Computed values

Task: estimate the HSE06 on r²SCAN geometries result for an In atom (bonded to 4 O; 3.13 Å from the defect) at an O vacancy (charge +2; the missing O was bonded to 2 In and 1 Zn; nearest metals In at 2.2 Å, Zn at 2.4 Å, In at 2.4 Å, In at 3.1 Å and Zn at 3.2 Å) in amorphous In-Ga-Zn oxide (In:Ga:Zn = 2:1:1) (remark: such values missed their lab check, which had only other elements; a learned potential made the glass).
Answer: QCC C_Q for In-115 -207 MHz

Task: estimate the PBE0-D3(BJ) result for gaseous Hf(SiMe3)(NMe2)3.
Answer: coordination bond length Hf-Si, central atom to ligand 2.746 Å, coordination bond length Hf-N, central atom to ligand 2.016 Å, partial charge on the central Hf from IAO population analysis 1.17 e and central-atom Hf charge from Bader charge analysis 2.21 e